Relaxed structures from a DFT study of the etch step (*Ge)3Ge• + BCl3(g) → (*Ge)3GeCl + BCl2(g) (the dangling bond taking Cl from BCl3) on Ge(111), with one H on each top Ge atom

They can include metastable forms, forms that only their symmetry keeps from distorting, and reference structures, such as a clean host or a free molecule. Many lattices were held, and may come from another functional. Learned potentials proposed many of the starting structures, and made any amorphous part.

A slab (1 B, 3 Cl, 54 Ge and 17 H atoms, net moment 1 μB), relaxed in r2SCAN+rVV10 with the first 27 atoms held:
75
Lattice="11.9997 0 0 -5.9999 10.3921 0 0 0 27.5" pbc="T T F"
H 0 0 6
H 4 0 6
H 8 0 6
H -2 3.464 6
H 2 3.464 6
H 6 3.464 6
H -4 6.928 6
H 0 6.928 6
H 4 6.928 6
Ge 0 0 7.541
Ge 4 0 7.541
Ge 8 0 7.541
Ge -2 3.464 7.541
Ge 2 3.464 7.541
Ge 6 3.464 7.541
Ge -4 6.928 7.541
Ge 0 6.928 7.541
Ge 4 6.928 7.541
Ge 0 2.309 8.358
Ge 4 2.309 8.358
Ge 8 2.309 8.358
Ge -2 5.773 8.358
Ge 2 5.773 8.358
Ge 6 5.773 8.358
Ge -4 9.237 8.358
Ge 0 9.237 8.358
Ge 4 9.237 8.358
Ge 0.001 2.309 10.794
Ge 4.001 2.308 10.794
Ge 8.002 2.308 10.794
Ge -1.998 5.771 10.791
Ge 2.004 5.77 10.801
Ge 5.997 5.771 10.801
Ge -3.997 9.238 10.794
Ge -0.002 9.237 10.792
Ge 4.001 9.237 10.8
Ge 2.003 1.154 11.612
Ge 6.002 1.152 11.607
Ge 10.003 1.154 11.616
Ge 0.002 4.617 11.612
Ge 4.002 4.616 11.631
Ge 8.004 4.618 11.607
Ge -1.999 8.079 11.607
Ge 2.003 8.08 11.613
Ge 6.001 8.08 11.616
Ge 6.003 1.145 14.048
Ge 8.009 4.616 14.047
Ge -1.997 8.078 14.047
Ge 2.005 1.157 14.054
Ge 10.005 1.153 14.059
Ge 0.005 4.615 14.054
Ge 4.003 4.626 14.093
Ge 2.006 8.078 14.07
Ge 6.002 8.079 14.073
Ge 0.01 0.001 14.846
Ge -1.994 3.462 14.843
Ge 6.016 3.453 14.822
Ge -3.991 6.922 14.841
Ge 0.001 6.924 14.841
Ge -1.997 10.384 14.834
Ge 2.004 10.391 14.843
Ge 2 3.461 14.857
Ge 4.005 6.935 14.874
H 0.02 0.011 16.396
H 7.997 0.004 16.393
H 1.974 3.448 16.406
H 6.068 3.425 16.37
H -1.994 3.464 16.393
H -3.978 6.915 16.39
H -0.011 6.924 16.392
H -1.992 10.365 16.384
Cl 4.318 5.268 18.199
Cl 4.232 2.282 18.593
B 5.092 3.792 18.704
Cl 6.708 3.83 19.344

A slab (1 B, 3 Cl, 54 Ge and 17 H atoms, net moment 1 μB), relaxed in r2SCAN+rVV10 with the first 27 atoms held:
75
Lattice="11.9997 0 0 -5.9999 10.3921 0 0 0 27.5" pbc="T T F"
H 0 0 6
H 4 0 6
H 8 0 6
H -2 3.464 6
H 2 3.464 6
H 6 3.464 6
H -4 6.928 6
H 0 6.928 6
H 4 6.928 6
Ge 0 0 7.541
Ge 4 0 7.541
Ge 8 0 7.541
Ge -2 3.464 7.541
Ge 2 3.464 7.541
Ge 6 3.464 7.541
Ge -4 6.928 7.541
Ge 0 6.928 7.541
Ge 4 6.928 7.541
Ge 0 2.309 8.358
Ge 4 2.309 8.358
Ge 8 2.309 8.358
Ge -2 5.773 8.358
Ge 2 5.773 8.358
Ge 6 5.773 8.358
Ge -4 9.237 8.358
Ge 0 9.237 8.358
Ge 4 9.237 8.358
Ge 0 2.309 10.797
Ge 3.999 2.307 10.794
Ge 8.001 2.31 10.796
Ge -2 5.775 10.795
Ge 1.999 5.773 10.795
Ge 6.001 5.773 10.796
Ge -3.994 9.241 10.793
Ge -0.003 9.241 10.791
Ge 4 9.241 10.795
Ge 2.001 1.155 11.62
Ge 6.002 1.155 11.614
Ge 10.001 1.156 11.621
Ge 0 4.619 11.616
Ge 4.001 4.616 11.611
Ge 8.002 4.619 11.618
Ge -1.996 8.083 11.617
Ge 1.999 8.085 11.605
Ge 6.005 8.085 11.605
Ge 2 1.156 14.065
Ge 6.001 1.153 14.056
Ge 9.999 1.156 14.067
Ge -0.001 4.621 14.06
Ge 4.004 4.583 14.059
Ge 8.002 4.621 14.062
Ge -1.998 8.087 14.061
Ge 1.979 8.096 14.051
Ge 6.028 8.099 14.05
Ge 4.006 6.925 14.744
Ge 0 0.005 14.86
Ge 4.003 0.003 14.853
Ge 8.001 0.004 14.858
Ge -1.999 3.466 14.855
Ge 1.993 3.463 14.859
Ge 6.014 3.455 14.853
Ge -3.992 6.928 14.856
Ge -0.002 6.926 14.857
H 4.011 0.003 16.402
H 6.018 3.434 16.397
H -1.997 3.468 16.404
H 1.996 3.462 16.405
H -3.988 6.943 16.402
H 0.005 6.93 16.404
H -5.992 10.383 16.408
H 1.996 10.389 16.405
Cl 4.001 6.947 16.967
Cl 6.75 5.316 18.713
Cl 4.092 3.798 18.761
B 5.041 5.23 18.96

A slab (1 B, 3 Cl, 54 Ge and 17 H atoms, net moment 1 μB), relaxed in r2SCAN+rVV10 with the first 27 atoms held:
75
Lattice="11.9997 0 0 -5.9999 10.3921 0 0 0 27.5" pbc="T T F"
H 0 0 6
H 4 0 6
H 8 0 6
H -2 3.464 6
H 2 3.464 6
H 6 3.464 6
H -4 6.928 6
H 0 6.928 6
H 4 6.928 6
Ge 0 0 7.541
Ge 4 0 7.541
Ge 8 0 7.541
Ge -2 3.464 7.541
Ge 2 3.464 7.541
Ge 6 3.464 7.541
Ge -4 6.928 7.541
Ge 0 6.928 7.541
Ge 4 6.928 7.541
Ge 0 2.309 8.358
Ge 4 2.309 8.358
Ge 8 2.309 8.358
Ge -2 5.773 8.358
Ge 2 5.773 8.358
Ge 6 5.773 8.358
Ge -4 9.237 8.358
Ge 0 9.237 8.358
Ge 4 9.237 8.358
Ge -0.005 2.312 10.795
Ge 4.001 2.318 10.784
Ge 8.009 2.311 10.794
Ge -1.999 5.763 10.794
Ge 2.004 5.776 10.804
Ge 5.998 5.774 10.802
Ge -4.007 9.232 10.783
Ge 0.008 9.232 10.785
Ge 4 9.232 10.804
Ge 2.002 1.153 11.597
Ge 5.997 1.152 11.594
Ge 9.999 1.15 11.647
Ge 0.003 4.621 11.647
Ge 7.996 4.62 11.644
Ge -2.001 8.085 11.592
Ge 3.999 4.619 11.652
Ge 2 8.082 11.657
Ge 6 8.082 11.652
Ge 2 1.154 14.021
Ge 6.004 1.154 14.018
Ge -1.999 8.079 14.016
Ge 10.002 1.148 14.093
Ge 0.007 4.619 14.093
Ge 4 4.644 14.101
Ge 7.994 4.622 14.09
Ge 2.015 8.072 14.107
Ge 5.975 8.067 14.1
Ge -1.998 10.391 14.808
Ge 7.98 0.003 14.859
Ge 2.009 3.445 14.858
Ge 5.99 3.444 14.855
Ge -2.001 3.464 14.865
Ge -3.99 6.947 14.853
Ge -0.015 6.943 14.858
Ge -5.981 10.391 14.857
Ge 3.996 6.927 14.976
H 0.091 0.066 16.396
H 7.901 0.073 16.397
H 1.988 3.349 16.396
H 6.007 3.349 16.393
H -2 3.464 16.413
H -3.9 6.979 16.391
H -0.116 6.978 16.395
H -1.998 10.389 16.355
B 3.984 6.932 17.124
Cl 5.513 6.043 17.617
Cl 2.456 6.05 17.622
Cl 3.991 8.696 17.626

A slab (1 B, 3 Cl, 54 Ge and 17 H atoms, net moment 1 μB), relaxed in r2SCAN+rVV10 with the first 27 atoms held:
75
Lattice="11.9997 0 0 -5.9999 10.3921 0 0 0 27.5" pbc="T T F"
H 0 0 6
H 4 0 6
H 8 0 6
H -2 3.464 6
H 2 3.464 6
H 6 3.464 6
H -4 6.928 6
H 0 6.928 6
H 4 6.928 6
Ge 0 0 7.541
Ge 4 0 7.541
Ge 8 0 7.541
Ge -2 3.464 7.541
Ge 2 3.464 7.541
Ge 6 3.464 7.541
Ge -4 6.928 7.541
Ge 0 6.928 7.541
Ge 4 6.928 7.541
Ge 0 2.309 8.358
Ge 4 2.309 8.358
Ge 8 2.309 8.358
Ge -2 5.773 8.358
Ge 2 5.773 8.358
Ge 6 5.773 8.358
Ge -4 9.237 8.358
Ge 0 9.237 8.358
Ge 4 9.237 8.358
Ge -0.001 2.311 10.789
Ge 4.002 2.318 10.79
Ge 8.004 2.309 10.788
Ge -1.999 5.771 10.788
Ge 2.008 5.777 10.801
Ge 5.992 5.777 10.798
Ge -4.009 9.232 10.79
Ge 0.011 9.23 10.791
Ge 4 9.228 10.8
Ge 10 1.149 11.625
Ge 2.004 1.154 11.61
Ge 5.999 1.15 11.607
Ge 0.003 4.621 11.623
Ge 7.997 4.62 11.619
Ge -1.998 8.087 11.607
Ge 4.001 4.619 11.662
Ge 2.005 8.079 11.668
Ge 5.998 8.08 11.66
Ge 1.999 1.154 14.039
Ge 6.01 1.154 14.037
Ge -1.997 8.075 14.037
Ge 10.005 1.148 14.061
Ge 0.005 4.614 14.059
Ge 7.998 4.619 14.054
Ge 4.001 4.659 14.115
Ge 2.032 8.061 14.123
Ge 5.961 8.058 14.112
Ge 6 3.455 14.849
Ge 9.999 3.462 14.842
Ge -3.996 6.933 14.846
Ge -1.995 10.39 14.82
Ge 7.998 0 14.859
Ge 2.003 3.455 14.857
Ge -0.006 6.926 14.857
Ge -5.99 10.39 14.857
Ge 3.999 6.924 15.062
H 4.004 -0.001 16.367
H 0.024 0.085 16.396
H 7.978 0.086 16.398
H 1.939 3.404 16.397
H 6.059 3.404 16.389
H -2.002 3.465 16.389
H -3.928 6.908 16.387
H -0.094 6.9 16.396
B 3.979 6.94 17.238
Cl 5.495 7.84 17.749
Cl 4.008 5.18 17.759
Cl 2.448 7.801 17.76

A slab (1 B, 3 Cl, 54 Ge and 17 H atoms, net moment 1 μB), relaxed in r2SCAN+rVV10 with the first 27 atoms held:
75
Lattice="11.9997 0 0 -5.9999 10.3921 0 0 0 27.5" pbc="T T F"
H 0 0 6
H 4 0 6
H 8 0 6
H -2 3.464 6
H 2 3.464 6
H 6 3.464 6
H -4 6.928 6
H 0 6.928 6
H 4 6.928 6
Ge 0 0 7.541
Ge 4 0 7.541
Ge 8 0 7.541
Ge -2 3.464 7.541
Ge 2 3.464 7.541
Ge 6 3.464 7.541
Ge -4 6.928 7.541
Ge 0 6.928 7.541
Ge 4 6.928 7.541
Ge 0 2.309 8.358
Ge 4 2.309 8.358
Ge 8 2.309 8.358
Ge -2 5.773 8.358
Ge 2 5.773 8.358
Ge 6 5.773 8.358
Ge -4 9.237 8.358
Ge 0 9.237 8.358
Ge 4 9.237 8.358
Ge 0 2.309 10.794
Ge 3.999 2.308 10.795
Ge 8.001 2.308 10.793
Ge -1.998 5.774 10.791
Ge 2.003 5.771 10.8
Ge 5.995 5.772 10.801
Ge -3.998 9.239 10.793
Ge -0.004 9.239 10.792
Ge 4 9.237 10.798
Ge 2.001 1.154 11.613
Ge 6 1.153 11.609
Ge 10.002 1.154 11.615
Ge 0.001 4.618 11.613
Ge 4 4.616 11.632
Ge 8.003 4.619 11.603
Ge -2 8.081 11.608
Ge 2 8.082 11.612
Ge 6.001 8.082 11.615
Ge 8.008 4.619 14.041
Ge -1.998 8.08 14.049
Ge 6.002 1.146 14.05
Ge 2.001 1.156 14.056
Ge 10.003 1.153 14.058
Ge 0.003 4.617 14.056
Ge 4 4.623 14.094
Ge 2.006 8.08 14.067
Ge 6.001 8.08 14.071
Ge 0.006 0 14.847
Ge 8.003 -0.001 14.843
Ge -1.997 3.463 14.839
Ge 6.017 3.457 14.821
Ge -3.993 6.922 14.839
Ge 0.001 6.926 14.841
Ge -1.999 10.386 14.836
Ge 1.997 3.46 14.858
Ge 4.005 6.934 14.866
H 0.013 0.008 16.397
H 7.998 0.005 16.393
H 1.975 3.449 16.406
H 6.077 3.44 16.369
H 9.996 3.467 16.389
H -3.981 6.91 16.389
H -0.006 6.925 16.392
H -1.994 10.366 16.385
Cl 4.243 5.27 18.204
Cl 4.184 2.277 18.552
B 5.023 3.794 18.702
Cl 6.624 3.844 19.38

A slab (1 Cl, 54 Ge and 17 H atoms, net moment 2 μB), relaxed in r2SCAN+rVV10 with the first 27 atoms held:
72
Lattice="11.9997 0 0 -5.9999 10.3921 0 0 0 27.5" pbc="T T F"
H 0 0 6
H 4 0 6
H 8 0 6
H -2 3.464 6
H 2 3.464 6
H 6 3.464 6
H -4 6.928 6
H 0 6.928 6
H 4 6.928 6
Ge 0 0 7.541
Ge 4 0 7.541
Ge 8 0 7.541
Ge -2 3.464 7.541
Ge 2 3.464 7.541
Ge 6 3.464 7.541
Ge -4 6.928 7.541
Ge 0 6.928 7.541
Ge 4 6.928 7.541
Ge 0 2.309 8.358
Ge 4 2.309 8.358
Ge 8 2.309 8.358
Ge -2 5.773 8.358
Ge 2 5.773 8.358
Ge 6 5.773 8.358
Ge -4 9.237 8.358
Ge 0 9.237 8.358
Ge 4 9.237 8.358
Ge -0.009 2.315 10.792
Ge 3.985 2.311 10.79
Ge 7.989 2.315 10.792
Ge -2.008 5.776 10.793
Ge 1.99 5.78 10.791
Ge 5.989 5.78 10.792
Ge -4.005 9.249 10.789
Ge -0.01 9.244 10.79
Ge 3.994 9.243 10.792
Ge 2 1.155 11.617
Ge 5.998 1.156 11.621
Ge 10 1.155 11.622
Ge 0.001 4.619 11.623
Ge 4 4.618 11.611
Ge 7.997 4.62 11.621
Ge -1.998 8.081 11.621
Ge 2 8.085 11.615
Ge 6.006 8.081 11.612
Ge 1.995 1.158 14.056
Ge 5.995 1.158 14.06
Ge 9.995 1.157 14.061
Ge -0.005 4.621 14.062
Ge 3.992 4.597 14.051
Ge 7.994 4.622 14.059
Ge -2.004 8.084 14.06
Ge 1.975 8.097 14.054
Ge 6.018 8.098 14.051
Ge 4 0 14.85
Ge 4.004 6.927 14.771
Ge 0.001 0.005 14.856
Ge 8.002 0.003 14.86
Ge -2 3.463 14.853
Ge 1.996 3.461 14.86
Ge 6.004 3.463 14.857
Ge -3.995 6.925 14.86
Ge -0.002 6.925 14.861
H 0 0.004 16.404
H 3.993 0.005 16.399
H 7.99 0.004 16.408
H 1.996 3.461 16.408
H 5.99 3.466 16.405
H 9.989 3.47 16.402
H -0.007 6.936 16.409
H 7.994 6.934 16.408
Cl 3.992 6.935 16.975
